{"compound": "MnNi5Cu2", "space_group": "I4/mmm", "method": "r2SCAN-L", "net magnetic moment [μB per atom]": 0.76}
{"compound": "Rb2AgYF6", "space_group": "Fm-3m", "method": "r2SCAN", "onset of strong absorption (10 per μm) [eV]": 6.879, "reflectance at 589 nm [%]": 4.045, "refractive index at 589 nm": 1.504, "extinction coefficient at 589 nm": 0.000, "refractive index at 193 nm": 1.662, "extinction coefficient at 193 nm": 0.041}